Simulation summary

gaseous AsF⁺ (doublet, cation of: arsenic monofluoride) was studied in ωB97X-D3(BJ), where its vibrational zero-point energy equals 0.053 eV and its harm. freq. equals 852 cm⁻¹.
Within scalar-relativistic r2SCAN, the P–Ta pair (neutral atoms, isolated) (lowest electronic state found, unrestricted calculation) is found to have an excess of α over β electrons at an interatomic distance of 0.25 Å of 0.00, an excess of α over β electrons at an interatomic distance of 0.3 Å of 0.00, an excess of α over β electrons at an interatomic distance of 0.35 Å of 0.00, an excess of α over β electrons at an interatomic distance of 0.4 Å of 0.00, an excess of α over β electrons at an interatomic distance of 0.45 Å of 2 and an excess of α over β electrons at an interatomic distance of 0.5 Å of 0.00.
Within rev-vdW-DF2//r2SCAN+rVV10, the reaction OH* + aniline → NHPh* + H2O on amorphous HfO2 surface with an OH density of 6.7 nm⁻² (lateral cell area: 1.19 nm²) (remark: r2SCAN+rVV10 missed its lab check on barriers; one patch of a glass that a learned potential made) is found to have a barrier height measured from the adsorbed state of 1.00 eV and a transition-state energy relative to the separated reactants of -0.18 eV.
polar orthorhombic (Pca21) ZrO2 with Mn on 3.12% of the cation sites and compensating vacancies on 1.56% of the O sites (stress-free, one quasi-random Zr31MnO63 cell, uniform polarization reversal with oxygen crossing the cation planes, through Pbcm) was studied in PBEsol (remark: not checked against measurements), where its polarisation switching barrier equals 129.0 meV per formula unit, its energy of the switched state referenced to the as-built state, dopants staying on the same sites equals 0.0 meV per formula unit and its spontaneous polarization Ps (half the switched charge along c) equals 65.3 μC/cm2.
Within r²SCAN, the 11 non-hydroxyl O atoms (those within 4 Å of the defect) at interstitial H (charge +1; as a hydroxyl; nearest metals Ga at 2.3 Å, Zn at 2.6 Å, Zn at 2.7 Å, Ga at 2.9 Å and In at 3.1 Å) in reduced-density amorphous InGaZnO4 (ρ = 5.53 g cm⁻³) (remark: not checked against measurements; a learned potential made the glass; without the cell's charged background, about 0.2 eV higher per unit of positive charge) is found to have a mean initial-state chemical shift in O 1s binding energy with respect to the same sites in the defect-free host of 0.19 eV.
The reaction C2H4(g) → C2H4* (addition to dangling bonds; one C atom bonds to each site) at two neighbouring top atoms (bare C and bare C) on otherwise H-passivated 4H-SiC(000-1) (0.98 nm² slab cell) was studied in r2SCAN+rVV10 (remark: its electronic state is in doubt), where its difference in zero-point energy between the transition state and the separated reactants equals 0.05 eV.
Within PBEsol + Landauer transport, hcp Ru asymmetric 64° GB (8 -9 1 12)/(3 2 -5 -18) with interstitial O (ML-potential energy ranking 151 of 159 (1 = lowest energy), solute loading 0.8 atoms per nm²) (remark: the same calculation in r2SCAN missed its lab check on pure metals' clean boundaries) is found to have a change in specific resistance relative to the clean grain boundary of 0.064 fΩ m², an area-specific resistance of 0.755 fΩ m², an average probability that an electron coming from the (8 -9 1 12) grain is reflected of 55.6 %, an average probability that an electron coming from the (3 2 -5 -18) grain is reflected of 57.3 % and a conductance per area from the Landauer formula of 0.7476 ×10¹⁵ S/m².
Within optB88-vdW//r2SCAN+rVV10, the reaction Mo(NtBu)2(NMe2)2 → Mo(NtBu)2(NMe2)* + NMe2* (Mo(NtBu)2(NMe2)2 = bis(tert-butylimido)bis(dimethylamido)molybdenum) at a full inhibitor layer of (dimethylamino)trimethylsilane (bound by SiMe3(NMe2) → SiC5H14N* + ½ H2; 2.0 per nm²), less one molecule per cell, on bare (110) face of tungsten (lateral cell area: 1.48 nm²) (remark: not checked against measurements; the inhibitors move aside, over an unknown barrier) is found to have a ΔEr for forming the adsorbed products from the non-interacting reactants of -3.14 eV.
Within r²SCAN, an interstitial O2 molecule in amorphous In2O3 (at a site beside a void where it rests at charge 0 as a triplet O2 molecule, with O bonded to no metal, and O bonded to In at 2.54 Å) (remark: a learned potential made the glass; not checked against measurements, and a related check on crystals missed; one site in one model) is found to have a charge-state transition level (0/-) under the CBM of 0.22 eV.
PH3 adsorbed on Si(110)-(1×1)-H with monolayer H termination of the top Si atoms (not dissociated, surface concentration 0.80E14 cm-2) was studied in rev-vdW-DF2//r2SCAN+rVV10 (remark: not checked against measurements), where its E_ads (negative for stable adsorption) equals -0.15 eV.
Vacancy-mediated migration of ruthenium in Ta2AlC (space group P6_3/mmc) (occupying the Al lattice site, associated with a missing Al atom) was studied in RPBE on r2SCAN geometries (remark: not checked against measurements; activation energies built on it missed their lab check), where its migration energy in the (001) plane equals 0.90 eV and its peak energy of the highest impurity–vacancy exchange step, measured from the most strongly bound impurity–vacancy pair equals 0.90 eV.
An O atom (in C9H17HfN2O3; bonded to H and O; donating an H bond to O) of the adsorbed product of the step O-Hf(C5H5)(NMe2)2* + O3 → O-Hf(C5H5)(NMe2)(NMeCH2-OOOH)* (earlier: HfCp(NMe2)3 binds at O-H and loses NMe2 as HNMe2) on α-cristobalite SiO2(101) with 4.9 single silanols per nm² (coverage 0.61 per nm²) was studied in r2SCAN ΔSCF on r2SCAN+rVV10 geometries (remark: not checked against measurements; the product may have lower forms), where its O 1s core-level shift in the initial-state approximation (referenced to O bonded to O in gas-phase O3) equals -1.19 eV.
Within ωB97M-V/SMD//B3LYP-D4, the aqueous cleavage of the Si-H bond of Si(SiH3)(NH2)(OH)-H (a cluster model of silicon with nitrogen) by HF2⁻ (3 additional explicit water molecules, 1 M etchant, associative mechanism) (remark: this method missed its lab check) is found to have a ΔG(separated reactants → product complex) at 25 °C of -102.4 kJ mol⁻¹.
the gas-phase reaction Al(MeCp)(CH3)2 → Al(MeCp)(CH3) + CH3 was studied in ωB97M-V//PBE0-D3(BJ) (remark: not checked against measurements), where its molar enthalpy of reaction at 298 K equals 334.1 kJ mol⁻¹.
An O atom (bonded to 2 In and 1 Ga; 2.69 Å from the defect) at interstitial H (charge -1; as H on metal; nearest metals Ga at 1.8 Å, In at 1.8 Å, In at 2.9 Å, Ga at 3.0 Å and Ga at 3.3 Å) in amorphous In-Ga-O with In:Ga = 2:1 was studied in LAK on r2SCAN geometries (remark: such values missed their lab check; a learned potential made the glass; usually not the lowest form at this charge), where its ¹⁷O quadrupole coupling constant (C_Q) equals 4.49 MHz.
Ti on Ta's site in amorphous TaC (mean over sites) was studied in RPBE on r2SCAN geometries (remark: not checked against measurements; a learned potential made the glass; sites were chosen for an easy hop of the host's atom), where its dopant–vacancy pair binding energy, adjacent Ta vacancy, positive if attractive equals -0.06 eV, its energy barrier for hopping into an adjacent Ta vacancy equals 0.88 eV and its vacancy-mechanism activation energy referenced to Ta self-diffusion, ΔEm − Eb with Eb positive for attraction equals -0.44 eV.
Within RPBE ΔSCF on r2SCAN+rVV10 geometries, a C atom (in C6H18N3Si; bonded to 3 H and N; one of 6 alike) of reacted SiH(NMe2)3 (split into C6H18N3Si (on Si) and H (on Ni)) on bare (010) surface of NiSi (space group Pnma, b < a and b < c) (surface concentration Γ = 0.89 nm⁻²) (remark: not checked against measurements; the thin slab distorts; the surface is metastable, as it has a lower form; other products may be lower; the hole is probably overscreened in this small cell) is found to have a C 1s core-electron binding energy shift (ΔCEBE) from C attached to 3 H and one N in gaseous (Me2N)3SiH, with the substrate's pre-adsorption work function φ added of -0.52 eV.
A titanium-site vacancy (V_Ti) in rutile titanium dioxide (space group P4_2/mnm) (charge -1, spin 1/2, about C1 symmetry, nucleus: O with 3 Ti at 1.95 to 1.97 Å, 3.45 Å from the atom with the most spin) was studied in HSE06 (remark: this charge is never the stable one; the state is in doubt), where its Np↑ − Np↓ in the atom's PAW sphere equals 0.015 electrons.
Within optB88-vdW//r2SCAN+rVV10, the reaction Hf(NMe2)4 → HfC8H24N4(H2)* (in which the surface's O-H bond parts, with what it took from the surface in brackets; Hf(NMe2)4 = tetrakis(dimethylamido)hafnium) at a full inhibitor layer of bis(dimethylamino)dimethylsilane (bound by SiMe2(NMe2)2 + H* → SiC4H12N* + C2H7N; 3.1 per nm²), less one molecule per cell, on amorphous Ta2O5 surface with an OH density of 4.7 nm⁻² (lateral cell area: 1.27 nm²) (remark: not checked against measurements; one patch of a glass that a learned potential made; the slab has a lower form) is found to have a ΔEr for forming the adsorbed products from the non-interacting reactants of -1.92 eV.
the gas-phase dissociative ionization e⁻ + AsCl2(NEt2) → AsCl2 + NEt2⁺ (rearranged) + 2 e⁻ was studied in B2GP-PLYP-D3(BJ)//ωB97X-D3(BJ) (remark: not checked against measurements), where its thermochemical threshold at 0 K equals 7.66 eV.
Hg on Al's site in wurtzite AlN (space group P63mc) (charge -1) was studied in r²SCAN (remark: such values missed their lab check, which had only other elements), where its average initial-state Al 2p core-level shift (CLS, binding-energy scale) from pristine bulk for 6 atoms in the shell 3.1 Å from the defect center, lower in value of the shell's 2 environments equals -0.63 eV, its initial-state ΔEB(Al 2p) w.r.t. perfect crystal (avg. of 3 atoms at r = 3.1 Å from defect center, higher-valued of 2 site types at this r) equals -0.52 eV and its defect-induced change in the 2p binding energy of one aluminum atom 3.2 Å from the center of the defect (initial-state model, relative to the perfect crystal) equals -0.58 eV.
tetragonal (P42/nmc) ZrO2 (stress-free) was studied in r2SCAN+rVV10 (remark: not checked against measurements), where its mean electronic dielectric constant equals 5.11.
polar orthorhombic (Pca21) ZrO2 with Ce on 9.38% of the cation sites (stress-free, one quasi-random Zr29Ce3O64 cell, uniform polarization reversal with the polar and spacer layers swapping roles) was studied in r2SCAN+rVV10 (remark: not checked against measurements), where its polarisation switching barrier equals 25.8 meV per formula unit, its energy of the switched state referenced to the as-built state, dopants staying on the same sites equals 0.0 meV per formula unit and its spontaneous polarization Ps (half the switched charge along c) equals 49.0 μC/cm2.
Within r2SCAN+rVV10, one Ag atom on free-standing monolayer 1H-MoS2 with O substituting both S atoms of one column (at its adsorption site) (remark: this method missed its lab check) is found to have an out-of-plane distance from the centre plane of the sheet of 3.31 Å.
a 5-layer stack of BN in Ab Bc Ab Bc Cb stacking (sites lettered from the bottom, anions in capitals) was studied in r2SCAN+rVV10 (remark: not checked against measurements), where its difference in mean electrostatic potential at the atomic sites (layer 5 minus layer 4, counted from the bottom) equals -22.5 mV and its interlayer charge transfer (electrons moving from layer 4 up to layer 5) equals 0.17 ×10¹² cm⁻².
Within rev-vdW-DF2, NO adsorbed on Rh(111) is found to have a ΔE_ZPE,ads of 0.07 eV, a Bader net charge Q_ads of -0.48 e, a ΔΦ_ads at an area of 1.01 nm² per adsorbate of 0.21 eV and a harmonic ν_max of the adsorbate of 1485 cm⁻¹.
C on Si's site near the interface of SiO2 on the polar faces of 4H-SiC (0.8 Å into the 4H-SiC from interface 1, the Si face, (0001), of 4H-SiC against SiO2) was studied in HISS (remark: one site in one model; shallow levels aren't counted; includes a wider rearrangement of the stack), where its q(EF = E_VBM), 4H-SiC equals 2 e and its most stable charge state when EF lies at the CBM of 4H-SiC equals -2 e.
Within ωB97M(2)//PBE0-D3(BJ), the gas-phase reaction Ti(NEt2)4 + H2S → Ti(NEt2)3(SH) + HNEt2 (remark: not checked against measurements) is found to have a reaction enthalpy change, ΔH_rxn (298 K) of -53.0 kJ mol⁻¹.
Within ωB97M-V//r2SCAN+rVV10, the reaction N-H* + hexyne → N-(hexyne·H)* (hexyne = 3-hexyne) on β-Si3N4(0001) with 6.0 OH and 6.0 NH per nm² (1.50 nm² cell) (remark: not checked against measurements; the slab has a lower form) is found to have a ΔEr for forming the adsorbed products from the non-interacting reactants of -0.38 eV.
The Al impurity on the (100) surface of copper (space group Fm-3m) (unreconstructed vicinal (9 -1 1) surface, steps along [011], terrace width 11.4 Å, one Al per 7.6 Å of step length, Al adatom at a terrace site) was studied in PBEsol (remark: converged only to about 0.04 eV), where its work function change relative to the clean surface equals -0.12 eV.
The reaction Si-H* + GeH4 → Si-GeH3* + H2 on hydrogen-passivated Si0.5Ge0.5(100)-(2×1) surface with a single H on every dimer atom (in-plane cell area 1.22 nm², pressure of the gas 10 Pa) was studied in transition-state theory on r2SCAN+rVV10 (remark: this method missed its lab check on sticking probabilities; one random arrangement of the alloy; other bonds change too; with estimated vibrations), where its log10(r_net / s⁻¹) per site at 150 °C, competing reactions neglected equals -23.0, its log10(r_net / s⁻¹) per site at 250 °C, competing reactions neglected equals -18.1, its log10(r_net / s⁻¹) per site at 350 °C, competing reactions neglected equals -14.8 and its log10(r_net / s⁻¹) per site at 450 °C, competing reactions neglected equals -12.4.
tantalum nitride (space group P-6m2) (WC-type crystal, [0001] tensile test, cell otherwise free to relax) was studied in r²SCAN (remark: past the first instability in r2SCAN), where its bond distance r_Ta–N (bond with the largest elongation, ε_tensile = 17.5%) equals 2.377 Å, its bond distance r_Ta–N (bond with the largest elongation, ε_tensile = 20%) equals 2.402 Å, its bond distance r_Ta–N (bond with the largest elongation, ε_tensile = 22.5%) equals 2.427 Å, its bond distance r_Ta–N (bond with the largest elongation, ε_tensile = 25%) equals 2.453 Å, its bond distance r_Ta–N (bond with the largest elongation, ε_tensile = 27.5%) equals 2.480 Å and its bond distance r_Ta–N (bond with the largest elongation, ε_tensile = 30%) equals 2.507 Å.